DFT results

Ce2F4S [R-3m] by r2SCAN+U shifted to the HSE06 gap → static refractive index n(0) 1.87, ion-clamped dielectric constant 3.49, index of refraction n for 589 nm light 1.90, birefringence Δn at long wavelengths 0.008, birefringence (λ = 589 nm) 0.008, Abbe value 41
F6VW [R-3] by r2SCAN+U → saturation magnetization 0.54 T
Hf2Nb3Ru [P63/mmc] by DFT (r2SCAN) → calculated electronic band gap E_g with SOC included 0.00 eV
Ca4RhZn3 [Pmm2] by DFT (r2SCAN) → unscreened Drude ħω_p 3.60 eV, unscreened plasma energy (minimum over polarisation directions) 2.60 eV, lowest bulk plasmon energy 10.36 eV, −Re(ε)/Im(ε) at a wavelength of 633 nm 0.78, solar absorptance α_s (opaque) 33 %, visible light transmission (VLT) through a 10 nm film 40 %
AuGaO2 [R-3m] by DFT (r2SCAN) → bulk modulus B_0 179 GPa
InZn3 [Cmcm] by DFT (r2SCAN) → Re ε_r at 633 nm wavelength -42, ε_2 at 633 nm 40
Ag2CuSnS4 [I-4] by DFT (r2SCAN) → position of the reflectivity dip 460 nm, reflectance R(λ_dip) 18 %
InLiO8Se2 [C2/m] by r2SCAN + spin-orbit coupling → spin splitting ΔE_VB 0.00 meV, valence-band spin-splitting strength α_v 0.00 eV Å, conduction band spin-splitting energy 0.00 meV, conduction-band spin-splitting coefficient α 0.00 eV Å
CuGaMg2S4 [I-42m] by DFT (r2SCAN) → S 3p-band center vs. VBM (occupied states) -3.21 eV
AgLa2O6Pt [C2/m] by DFT (r2SCAN) → average silver spin moment with its induced spin polarisation included 1 μB
Na2Sn2Ge2O7 [P-3] by DFT (r2SCAN) → Ge–O nearest-neighbor distance 1.75 angstrom, Sn–O nearest-neighbor distance 2.10 angstrom, Na–O nearest-neighbor distance 2.44 angstrom
Na4Sn3S8 [C2/c] by DFT (r2SCAN) → pressure derivative of the band gap 112 meV/GPa, calculated band-gap deformation potential dE_g/d ln V -3.32 eV, calculated volume deformation potential of the minimum direct band gap -2.31 eV, inverse volume compressibility 29.8 GPa
GeLa2S5 [Pbam] by DFT (r2SCAN) → occupation n_3p per S atom 4.6, occupied S 3p band centre relative to E_F -2.76 eV
BaFeO10Si4 [P4/nmm] by r2SCAN+U → E_form -2.98 eV atom⁻¹
IrLa8Pt3Te4 [R-3m] by r2SCAN+rVV10 → interband contribution to ε_2 at 3 eV 13, interband contribution to ε_2 at 5 eV 8.6
C7H9FO2 [C2/c] by r2SCAN+rVV10 shifted to the HSE06 gap → static refractive index n(0) 1.76, ion-clamped dielectric constant 3.08, index of refraction n for 589 nm light 1.84, birefringence Δn at long wavelengths 0.530, birefringence (λ = 589 nm) 0.685, E_onset (direct absorption, α = 1/μm) 3.57 eV
MgMnPt6 [P4/mmm] by DFT (r2SCAN) → Mn 3d partial density of states at the Fermi level per eV per Mn atom 0.24, Pt 5d partial density of states at the Fermi level per eV per Pt atom 0.82
Ta4FeNi [I422] by DFT (r2SCAN) → Fe–Ni nearest-neighbor distance 2.48 angstrom, Ta–Fe nearest-neighbor distance 2.60 angstrom
Br7Cu7P12S9 [P63mc] by r2SCAN shifted to the HSE06 gap → static refractive index n(0) 2.45, ion-clamped dielectric constant 6.02, index of refraction n for 589 nm light 2.64, birefringence Δn at long wavelengths 0.179, birefringence (λ = 589 nm) 0.253, E_onset (direct absorption, α = 1/μm) 2.83 eV
C2H5O5P [P212121] by r2SCAN+rVV10 → H–O nearest-neighbor distance 1.01 angstrom, C–H nearest-neighbor distance 1.09 angstrom, C–O nearest-neighbor distance 1.23 angstrom, P–O nearest-neighbor distance 1.50 angstrom
AgInPdPt [F-43m] by DFT (r2SCAN) → interband contribution to ε_2 at 0.5 eV 62, interband contribution to ε_2 at 0.75 eV 16, interband contribution to ε_2 at 1 eV 6.9, interband contribution to ε_2 at 1.25 eV 5.6, interband contribution to ε_2 at 1.5 eV 8.4, interband contribution to ε_2 at 2 eV 10
Gd2AsIBr [P3m1] by r2SCAN+rVV10 → DOS(E_F) (with SOC) 0.35 per eV per atom
BaCu(TeO3)2 [C2/c] by DFT (r2SCAN) → modulus of elasticity in shear 18.0 GPa, E 47.1 GPa, Poisson ratio (ν) 0.31, mass density 5.14 g/cm^3, inverse volume compressibility 35.7 GPa, universal anisotropy factor A_U 1.9
Sc7In3N2 [Cmmm] by DFT (r2SCAN) → mean atoms-in-molecules (AIM) basin volume for Sc 12.1 Å3, mean atoms-in-molecules (AIM) basin volume for In 36.2 Å3, mean atoms-in-molecules (AIM) basin volume for N 14.7 Å3
half-Heusler LuNiSb by DFT (r2SCAN) → pressure derivative of the band gap 4.4 meV/GPa, calculated band-gap deformation potential dE_g/d ln V -0.47 eV, calculated volume deformation potential of the minimum direct band gap -2.12 eV, inverse volume compressibility 105 GPa
Ag2Ga2Y [P4/nmm] by DFT (r2SCAN) → mean atoms-in-molecules (AIM) basin volume for Y 17.2 Å3, mean atoms-in-molecules (AIM) basin volume for Ag 22.1 Å3, mean atoms-in-molecules (AIM) basin volume for Ga 18.5 Å3
Ag4Ca5Pt [P4/mmm] by DFT (r2SCAN) → R at λ = 450 nm 54 %, R at λ = 550 nm 69 %, R at λ = 633 nm 72 %, R at λ = 650 nm 71 %
AsCu2KS3 [P-1] by DFT (r2SCAN) → occupation n_4p per As atom 2.9, occupation n_3p per S atom 4.8, S 3p-band center vs. VBM (occupied states) -3.82 eV
Nd5As2O10Cl [C2/m] by DFT (r2SCAN) → absolute value of the nuclear quadrupole coupling constant of chlorine 7.66 MHz, highest NQR transition frequency for Cl 4.29 MHz
Ag3F7Ir [Cm] by DFT (r2SCAN) → saturation magnetization 0.073 T
Ni2CoAl [F-43m] by DFT (r2SCAN) → V/N 11.3 Å3/atom
CsIF8 [P4/nmm] by r2SCAN shifted to the HSE06 gap → n_⊥c (λ = 589 nm) 1.54, refractive index for 589 nm light polarised parallel to the c-axis 1.50